When a Cl atom (bonded to Al of the surface) of reacted TiCl4 (split into Cl3Ti (on Al and O) and Cl (on Al)) on bare a-Al2O3 (adsorbed at an areal density of 0.90/nm²) is calculated with HSE06 ΔSCF on r2SCAN+rVV10 geometries (remark: its lab check passed, but had no case like this; one small patch, and a learned potential made the glass; other products may be lower), the Cl 2p3/2 core-electron binding energy (CEBE) from the adsorbate-free substrate's vacuum level on a scale anchored to one measured line is 204.24 eV.
When diffusion of the interstitial H along the coincidence interface of Al3Sc(111) with Ti-terminated TiN(111) (1:4 surface unit cells, twist angle 0°, in-plane strain in TiN of -3.4% and -3.4%) is calculated with DFT-PBEsol (remark: the same calculation in r2SCAN missed its lab check; an idealized interface), the ΔEm ([10-1]) is 1.14 eV, the ΔEm ([-12-1]) is 1.14 eV, the minimum migration barrier over directions, relative to the bulk value is 0.94 eV and the migration barrier in the easiest direction minus the bulk's, plus the segregation energy is -0.37 eV.
When an adatom of Na on free-standing monolayer 2H-WSe2 is calculated with hybrid DFT (HSE06) (remark: such sites, shapes and spins missed their lab check), the Na atom height h relative to the outer atomic plane of the sheet at charge 0 is 2.18 angstrom, the net atomic charge of Na from Bader analysis, charge state 0 is 0.84 e, the spin magnetic moment per supercell, charge state -1 is 0.0 μ_B, the separation between the Na atom and its closest neighbour, Se, for q = -1 is 2.81 angstrom, the Na atom height h relative to the outer atomic plane of the sheet at charge -1 is 2.12 angstrom and the net atomic charge of Na from Bader analysis, charge state -1 is 0.84 e.
We ran ωB97M-V//ωB97X-D3(BJ) on the gas-phase dissociation InMe2(GeH3)⁺ → InMe(GeH3) + CH3⁺ (remark: not checked against measurements) and found that its reaction energy for dissociation at 0 K is 4.54 eV.
We ran r2SCAN+rVV10 on wurtzite AlN with Sb on 4.17% of the cation sites (stress-free, one quasi-random Al46Sb2N48 cell) (remark: this method missed its lab check) and found that its kt^2 is 3.2 %.
We ran PBE0-D3(BJ) on the gas-phase reaction TeHEt → Te + C2H6 and found that its imaginary frequency of the transition state (absolute value) is 1007 cm^-1, its RTS(Te-H) for bond breaking is 1.721 angstrom, its RTS(Te-C) for bond breaking is 2.421 angstrom and its forming C-H bond length in the transition state is 1.436 angstrom.
We ran optB88-vdW//r2SCAN+rVV10 on MoOCl4 adsorbed on TiN(111) with θ(O) = 1 at the next N sites and θ(H) = 1/3 on top of the O (simulation cell cross-section 0.93 nm²) (remark: not checked against measurements; includes a rearrangement of the surface) and found that its molecular adsorption energy (negative if bound) is -1.87 eV.
We ran DFT (r2SCAN) on Se-doped GaN (P63mc, 2.78% of N sites substituted, 1.2×10²¹ cm⁻³) (neutral dopants in a periodic supercell, undoped r2SCAN lattice parameters) (remark: not checked against measurements) and found that its spin–orbit coupling (SOC) contribution to the Fermi level position above the conduction band bottom for rigid-band filling of the pure host to the same electron density is 0.000 eV.
When an In atom (bonded to 6 O; 3.48 Å from the defect) at interstitial H (charge +1; as a hydroxyl; nearest metals Zn at 2.6 Å, Ga at 2.7 Å, In at 2.7 Å, Zn at 2.7 Å and Zn at 2.8 Å) in amorphous InGaZnO4 (cooled at 270 K/ps) is calculated with DFT (r2SCAN) (remark: such values missed their lab check, which had only other elements; a learned potential made the glass), the ¹¹⁵In quadrupolar coupling constant C_Q is 156 MHz and the η (EFG) is 0.18.
When the aqueous oxidation of the Si-Si bond of SiH2(OH)-SiH3 (a cluster model of silicon) by peracetic acid (3 further explicit waters, etchant at 1 mol/L, multistep oxidation) is calculated with r2SCAN-D4/SMD//B3LYP-D4 (remark: this method missed its lab check; in ωB97M-V/SMD it lies below a neighboring minimum, so is no barrier from that side), the free energy of TS1 with respect to the isolated reactants at 25 °C (Si–O formation with 2 H transfers) is 52.3 kJ/mol.
We ran r2SCAN+rVV10 on the etch step XeF2(g) → 2 F (each on 1 Si) + Xe (near the surface, with no covalent bond to it) (XeF2 breaking its Xe-F bond) on bare Si(100), with buckled dimers (p(2×2)) (1.18 nm² cell) (remark: not checked against measurements) and found that its energy of reaction (infinitely separated reactants to product) is -8.44 eV.
We ran RPA@PBEsol//r2SCAN+rVV10 on TiCl4* on rutile TiO2(110) chlorinated with 2.6 on-top and 2.6 bridging Cl per nm² (molecular adsorbate, areal density 0.87 nm⁻²) (remark: not checked against measurements; depends on the slab's thickness) and found that its Ead (negative values indicate attraction to the surface) is -0.50 eV.